PBEsol predicts that K2TaBr6 in Fm-3m (-1.2% uniaxial strain along [110]) has a volume of 30.5 A^3/atom.